{"formula": "alpha-aluminum oxide", "sg": "R-3c, #167", "case": "magnesium incorporated on the aluminum sublattice next to magnesium incorporated on the aluminum sublattice, charge -1, spin 1/2, about C1 symmetry, nucleus: Al with 6 O at 1.83 to 2.01 Å, 1.83 Å from the atom with the most spin", "xc": "PBEsol on HSE06 geometries", "e²qQ/h of ²⁷Al [MHz]": 3.45, "Voronoi spin population of the atom [electrons]": -0.004}
{"formula": "wurtzite aluminum nitride", "case": "scandium incorporated on the aluminum sublattice next to a vacancy on the nitrogen sublattice, charge -2, spin 1/2, about C1 symmetry, nucleus: Al with 3 N at 1.93 to 1.96 Å, 2.77 Å from the atom with the most spin", "xc": "DFT-HSE06", "e²qQ/h of ²⁷Al [MHz]": -9.29, "nuclear quadrupole coupling asymmetry η": 0.35, "Voronoi spin population of the atom [electrons]": 0.061, "s contribution to the site's PAW-sphere spin magnetisation [electrons]": -0.002, "p-orbital spin population in the atom's PAW sphere [electrons]": 0.004, "d-orbital spin population in the atom's PAW sphere [electrons]": 0.006}